Computed values

unsupported 10-cation-layer HfO₂ (1̄11) slab cleaved from the monoclinic P21/c phase, clean surface by r2SCAN+rVV10 (remark: not checked against measurements) => average cation Bader charge in cation layer 1 from the surface (averaged over both surfaces) 2.62 e, average cation Bader charge in cation layer 2 from the surface (averaged over both surfaces) 2.66 e, average cation Bader charge in cation layer 3 from the surface (averaged over both surfaces) 2.65 e, average cation Bader charge in cation layer 4 from the surface (averaged over both surfaces) 2.66 e, average cation Bader charge in cation layer 5 from the surface (averaged over both surfaces) 2.66 e
Pca2_1 ZrO₂ (101) slab in vacuum (6 cation layers), spontaneous polarization along c, positive termination gains 1 F⁻ and negative termination has 1 O swapped for F, both per 37 Å² by r2SCAN+rVV10 (remark: not checked against measurements) => cation Bader charge averaged over cation layer 1 (layer 1 at the positive polar face) 2.63 e, cation Bader charge averaged over cation layer 2 (layer 1 at the positive polar face) 2.67 e, cation Bader charge averaged over cation layer 3 (layer 1 at the positive polar face) 2.68 e, cation Bader charge averaged over cation layer 4 (layer 1 at the positive polar face) 2.68 e, cation Bader charge averaged over cation layer 5 (layer 1 at the positive polar face) 2.68 e, cation Bader charge averaged over cation layer 6 (layer 1 at the positive polar face) 2.64 e
isolated slab with 8 metal-atom layers built from bulk P42/nmc Hf₀.₅Zr₀.₅O₂ in the (112) orientation, indices defined for lattice constants 3.6, 3.6, 5.2 Å, hafnium and zirconium occupying alternate planes, double-sided adsorption with 3 NH₃ per side in a 37 Å² cell by r2SCAN+rVV10 (remark: not checked against measurements; it may have no barrier to the lower form; only metastable) => average cation Bader charge in cation layer 1 from the surface (averaged over both surfaces) 2.62 e, average cation Bader charge in cation layer 2 from the surface (averaged over both surfaces) 2.68 e, average cation Bader charge in cation layer 3 from the surface (averaged over both surfaces) 2.68 e, average cation Bader charge in cation layer 4 from the surface (averaged over both surfaces) 2.68 e
(100)-cut slab of B1-MgO (Fm-3m) with 8 cationic layers and vacuum on both sides, under +2% biaxial strain, clean surfaces by r2SCAN+rVV10 (remark: not checked against measurements) => average cation Bader charge in cation layer 1 from the surface (averaged over both surfaces) 1.68 e, average cation Bader charge in cation layer 2 from the surface (averaged over both surfaces) 1.67 e, average cation Bader charge in cation layer 3 from the surface (averaged over both surfaces) 1.67 e, average cation Bader charge in cation layer 4 from the surface (averaged over both surfaces) 1.67 e
β-Ga₂O₃(001) slab in vacuum (2 cation layers, bulk space group C2/m), Miller indices referred to a 12.2 × 3.0 × 5.8 Å cell, clean surface by r2SCAN+rVV10 (remark: not checked against measurements; the film left that phase as it relaxed, and what it became depends on the search) => average cation Bader charge in cation layer 1 from the surface (averaged over both surfaces) 1.91 e
freestanding (101)-oriented rutile TiO₂ (P42/mnm) film 6 cation layers thick, (2×1) surface cell of 50 Å², 2 NH₃ adsorbed per side by r2SCAN+rVV10 (remark: not checked against measurements) => average cation Bader charge in cation layer 1 from the surface (averaged over both surfaces) 2.29 e, average cation Bader charge in cation layer 2 from the surface (averaged over both surfaces) 2.35 e, average cation Bader charge in cation layer 3 from the surface (averaged over both surfaces) 2.36 e
a free-standing (11-20) film of 6 cation layers cut from α (corundum, R-3c) Al2O3, indexed on a 4.8 × 4.8 × 13.0 Å cell, with 2 H2O taken up on each face per 36 Å² cell by r2SCAN+rVV10 (remark: not checked against measurements) => average cation Bader charge in cation layer 1 from the surface (averaged over both surfaces) 2.51 e, average cation Bader charge in cation layer 2 from the surface (averaged over both surfaces) 2.52 e, average cation Bader charge in cation layer 3 from the surface (averaged over both surfaces) 2.52 e
c-CeO₂(110) (fluorite, Fm-3m, free-standing slab, 8 cation layers), 1 H₂O adsorbed on each surface per 42 Å² cell by r2SCAN+rVV10 (remark: not checked against measurements; sensitive to the arrangement of H) => average Bader charge per cation in cation layer 1 from the higher-E_vac surface 2.37 e, average Bader charge per cation in cation layer 2 from the higher-E_vac surface 2.38 e, average Bader charge per cation in cation layer 3 from the higher-E_vac surface 2.38 e, average Bader charge per cation in cation layer 4 from the higher-E_vac surface 2.38 e, average Bader charge per cation in cation layer 5 from the higher-E_vac surface 2.38 e, average Bader charge per cation in cation layer 6 from the higher-E_vac surface 2.38 e
a free-standing (100) film of 10 cation layers cut from α-PbO2-type (Pbcn) SnO2, indexed on a 4.7 × 5.7 × 5.2 Å cell, bare by r2SCAN+rVV10 (remark: not checked against measurements) => average cation Bader charge in cation layer 1 from the surface (averaged over both surfaces) 2.44 e, average cation Bader charge in cation layer 2 from the surface (averaged over both surfaces) 2.59 e, average cation Bader charge in cation layer 3 from the surface (averaged over both surfaces) 2.59 e, average cation Bader charge in cation layer 4 from the surface (averaged over both surfaces) 2.59 e, average cation Bader charge in cation layer 5 from the surface (averaged over both surfaces) 2.59 e